Calculations on the (10-11) surface plane of MgIn6Sn2 (space group P-3m1) (film thickness 8.2 Å) with DFT-LDA yield a surface energy per unit area of 0.54 J/m2.

Calculations on Ba2Zr3O8 (space group C2/m) with GGA-PBEsol (remark: doubtful) yield a reciprocal of the direction-averaged inverse hole effective mass of 2.612 m0.

Calculations on the (001) surface plane of B31 rhodium germanide (film thickness 6.5 Å) with GGA-PBEsol yield a surface energy per unit area of 1.80 J/m2.

With BEEF-vdW, we obtain for the neutral point defect V(Pt) (next to 1 Nb and 11 Pt) in NbPt7 (space group C2/m) (32 atoms/cell) a density of states within about 0.4 eV of the Fermi energy of 0.869 states/eV per atom.

Calculations on Zr2Nb2CN (space group P4mm) with HSE yield a bulk modulus of 201 GPa.

With HSE06+D3(BJ), we obtain for Hf2TaTe6 (space group C2/m) a density of states within about 0.4 eV of the Fermi energy of 0.347 states/eV per atom.

With GGA-PBEsol, we obtain for NbIr5Ga4 (space group P4/mmm) an elastic stiffness constant C33 of 304.3 GPa, an elastic stiffness constant C44 of 106.3 GPa, a Hill-averaged Poisson ratio of 0.335, a polycrystalline longitudinal elastic wave velocity v_l of 4.922 km/s, a S-wave velocity of the polycrystalline material of 2.451 km/s and a Debye temperature from elastic constants of 339.0 K.

With r²SCAN, we obtain for the neutral point defect V(Ca) in a sheet of Sr2CaI6 (45 atoms/cell) a conduction band minimum below the vacuum level of 5.92 eV.

With r²SCAN, we obtain for the (001) surface of BaSiO3 (space group P212121) (18.7 Å film) an E_vac − E_VBM of 5.17 eV.

With HSE, we obtain for NaBa2O6I (space group Fm-3m) a calculated min. direct gap of 4.580 eV.

Calculations on the point defect C(P) (site 4 of 6) in ordered Ga0.625Al0.375P0.75As0.25 (space group Cm) (substituted fraction x = 1/12) with r²SCAN yield a substitution energy E_sub of 3.01 eV.

Calculations on the (001) surface plane of FeCo4Ni4 (space group I4/mmm) (film thickness 3.5 Å) with r²SCAN yield a surface energy per unit area of 2.44 J/m2.

With HSE, we obtain for the (010) surface plane of ZrTi5C6 (space group C2/m) (film thickness 13.9 Å) a workfunction of 4.15 eV.

With MACE-MPA-0 (machine-learned potential), we obtain for the point defect Ir(Co) (next to 8 Co and 4 Cr) in CrCo3 (space group P4/mmm) (substituted fraction x = 1/24) a substitution energy E_sub of -0.18 eV.

With HISS, we obtain for the point defect Se(S) in Y4SnN2S (space group P-6m2) (substituted fraction x = 1/4) a density of states within about 0.4 eV of the Fermi energy of 0.279 states/eV per atom.

Calculations on Y4PdAg2Ga (space group R-3m) with PET-OMAD-S (machine-learned potential) yield a bulk modulus of 77 GPa.

Calculations on ordered Hf0.25Zr0.25Ti0.5SSe (space group C2/m) with rVV10 yield an E_form of -1.35 eV/atom.

Calculations on MgPb4Se5 (space group C2/m) with HSE yield a calculated min. direct gap of 1.318 eV.

Calculations on the neutral point defect V(Al) (site 3 of 3) in InAl5 (space group P4/mmm) (54 atoms/cell) with r²SCAN yield a mean radial displacement of the defect's first coordination shell (positive outward) of -0.050 angstrom and a maximum displacement of a host atom from its unrelaxed position of 0.119 angstrom.

Calculations on Pb7S6Te (space group R-3m) with vdW-DF3-opt2 yield an E_form of -0.63 eV/atom.

Calculations on SrCaScAgTe4 (space group P2/m) with r²SCAN (remark: doubtful) yield an electron effective mass of 0.48 m0.

Calculations on Au4GeO4 (space group P42/n) with r²SCAN (remark: doubtful: two programs disagree under PBEsol) yield an average nearest-neighbor distance of 1.906 angstrom, a length of lattice vector a of 7.292 angstrom and a lattice parameter c of 5.333 angstrom.

Calculations on MgSc2Au2 (space group P4/mbm) with MS-B86bl (remark: doubtful: it includes the strain energy of another functional's geometry) yield an E_form of -0.79 eV/atom.

Calculations on the point defect H(O) (next to 4 Al) in calcium titanate-type magnesium aluminate (substituted fraction x = 1/40) with SCAN+rVV10 yield a net magnetic moment of the simulation cell (spin only) of 1 μB and a maximum spin magnetic moment on a single atom of 0.061 μB.

With optB86b-vdW, we obtain for the (001) surface of RuAl2 (space group Fddd) (6.6 Å film) a workfunction of 4.62 eV.

Calculations on the (10-11) surface plane of SrMg2H6 (space group P-31m) (film thickness 10.0 Å) with LAK (remark: doubtful: it includes the strain energy of another functional's geometry) yield a surface energy per unit area of 0.49 J/m2.

With WC, we obtain for ZnO2 (space group Fm-3m) a density of states within about 0.4 eV of the Fermi energy of 1.147 states/eV per atom.

Calculations on Pd13Pt2Au18 (space group P1) (middle pair) with r²SCAN yield a density of states within about 0.4 eV of the Fermi energy of 0.683 states/eV per atom.

With PET-MAD-S 1.6 (machine-learned potential), we obtain for the point defect W(Mo) in TaMoS3Te (space group P2/m) (substituted fraction x = 1/4) (remark: doubtful: it includes the strain energy of another functional's geometry) a substitution energy E_sub of 0.25 eV.

Calculations on the point defect Pb(Sn) in ordered Sn0.125Ge0.625Si0.25 (space group Pmm2) (substituted fraction x = 1/4) with r²SCAN yield a calculated ε(lowest unoccupied) − ε(highest occupied) of 0.138 eV.

Calculations on the (11-20) surface plane of Zr2TaC2N (space group P3m1) (film thickness 8.1 Å) with r²SCAN yield a density of states within about 0.2 eV of the Fermi energy of 0.356 states/eV per atom.

With GGA-PBEsol, we obtain for BaMg5Au2 (space group Immm) a density of states within about 0.4 eV of the Fermi energy of 0.551 states/eV per atom.